DFT results

- BaSr₄Sc (Amm2, orthorhombic): optB88-vdW E_f 0.2 eV/atom
- Au₂Pd₃NiIn₂ (Amm2, orthorhombic): r²SCAN+rVV10 (remark: doubtful: it includes the strain energy of another functional's geometry) E_f -0.3 eV/atom
- Hf₂NbFe₄Ge₄ (Immm, orthorhombic): r²SCAN (remark: doubtful) E_f -0.3 eV/atom
- Hf₆CuTe₂ (P-62m, hexagonal): HSE06 E_f -0.4 eV/atom
- BaCaPt (P4/nmm): r²SCAN E_f -0.7 eV/atom
- HfNbC₂ (P4/mmm, tetragonal): PBEsol E_f -0.8 eV/atom
- GaB₂P₃ (Imm2, orthorhombic): PET-MAD-S 1.6 (machine-learned potential) E_f -0.4 eV/atom
- Ti3Si5Ge (C2): r²SCAN-L E_f -0.4 eV/atom
- Hf4BC3 (Pm-3m): r²SCAN E_f -1.0 eV/atom
- ZrLiGe (I4/mmm, tetragonal): PBEsol E_f -0.6 eV/atom
- Cs₂SrS₂O₈ (R-3m, rhombohedral): LDA (remark: doubtful: it includes the strain energy of another functional's geometry) E_f -2.4 eV/atom
- Ca2RuCoSn4 (Amm2): HSE06 E_f -0.3 eV/atom
- HfPt₂NiGe₂ (P-4m2, tetragonal): MACE-MPA-0 (machine-learned potential) E_f -0.5 eV/atom
- LaPtAu2 (C2/c): MACE-MPA-0 (machine-learned potential) E_f -0.8 eV/atom
- Hg₄P₆N₁₂O (I-43m, cubic): LDA E_f -0.7 eV/atom
- Ir4As4Te3Se (R3): mBEEF (remark: doubtful: it includes the strain energy of another functional's geometry) E_f -0.5 eV/atom
- Ge4RuP4 (P1): r²SCAN E_f -0.3 eV/atom
- Mg₅Hg₂Se₇ (R3m, rhombohedral): HSE06 E_f -1.1 eV/atom
- TaMo₂Se₄Te₂ (P3m1, trigonal): MACE-MPA-0 (machine-learned potential) (remark: doubtful: it includes the strain energy of another functional's geometry) E_f -0.5 eV/atom
- HfSiC2 (P63mc): LDA E_f 0.0 eV/atom
- In₂Ga₃As₂Sb₃ (R3m, rhombohedral): PET-MAD-S 1.6 (machine-learned potential) E_f -0.3 eV/atom
- NbTi2SiC4 (P3m1): RPA@r²SCAN E_f -0.1 eV/atom
- Ta₂Ag₉Ni (I4/mmm, tetragonal), I4/mmm configuration, 56% heteroatomic pairs: PBEsol E_f 0.3 eV/atom
- PbGeAs₂ (P-4m2, tetragonal): PET-OMat-S (machine-learned potential) E_f 0.2 eV/atom
- Sn₂CrTe₆ (C2/m, monoclinic): r²SCAN+rVV10 E_f -0.2 eV/atom
- Co2IrNi3Ga2 (P-4m2): BEEF-vdW E_f -0.2 eV/atom
- Cs₂GeClBr₃ (Immm, orthorhombic): PBEsol E_f -1.5 eV/atom
- Ag₉Pt (Pmmm, orthorhombic): r²SCAN+SOC E_f 0.0 eV/atom
- Mg₂CdHg₃O₆ (C2/m, monoclinic): r²SCAN E_f -1.4 eV/atom
- Fe₃In₄ (C2/m, monoclinic): PBEsol E_f 0.2 eV/atom
- Ti₅Mo₄Al (P4/mmm, tetragonal): PBEsol E_f -0.2 eV/atom
- V₂Mo₅ (C2/m, monoclinic): r²SCAN+rVV10 E_f -0.1 eV/atom